Calculated properties

An O atom (bonded to 4 In; 3.28 Å from the defect) at an O vacancy (charge +2; the missing O was bonded to 1 In, 1 Ga and 2 Zn; nearest metals Zn at 2.2 Å, Zn at 2.4 Å, In at 2.4 Å, Ga at 3.0 Å and In at 3.6 Å) in non-crystalline InGaZnO₄ was studied in r²SCAN (remark: such values missed their lab check; a learned potential made the glass; includes a lasting rearrangement of the glass), where its ¹⁷O quadrupolar coupling constant C_Q equals -2.58 MHz and its EFG asymmetry parameter η equals 0.37.

Within HSE06 on r2SCAN geometries, an O atom (bonded to 4 Ga at 1.87 to 2.32 Å) in amorphous Ga2O3 (defect-free, quenched sample 1) (remark: such values missed their lab check; a learned potential made the glass; the sign means little, as η is near 1) is found to have a ¹⁷O quadrupolar coupling constant C_Q of -2.32 MHz.

Within r²SCAN, an O atom (bonded to 4 In; 2.80 Å from the defect) at an O vacancy holding two H (charge 0; as two H on metals; the missing O was bonded to 4 In; nearest metals In at 2.1 Å, In at 2.4 Å, In at 2.7 Å, In at 2.8 Å and In at 3.5 Å) in amorphous In2O3 (remark: such values missed their lab check; a learned potential made the glass; includes a lasting rearrangement of the glass) is found to have a ¹⁷O quadrupolar coupling constant C_Q of -2.39 MHz and an EFG asymmetry parameter η of 0.52.

Within LAK on r2SCAN geometries, an O atom (bonded to 2 In and 1 Ga at 1.81 to 2.11 Å) (the higher in coupling of 2 such) in In-Ga-Zn oxide (amorphous, 1:2:1 metal atomic ratio) (defect-free, quenched sample 2) (remark: such values missed their lab check; a learned potential made the glass) is found to have a ¹⁷O quadrupolar coupling constant C_Q of 5.19 MHz.